## amorphous SiO2 with 4.1 OH per nm², band of the Si-O stretch of O bonded to two Si (mixed with the O-Si stretch of SiH3 bonded to O; one mode per cell) at the reacting site after the step O-H* + SiH3(NiPr2) → O-SiH3* + HNiPr2, 1.5 nm² cell
PBEsol results
remark: such values missed their lab check in r2SCAN+rVV10; one small patch, and a learned potential made the glass; the product may have lower forms
harmonic wavenumber: 1101 cm^-1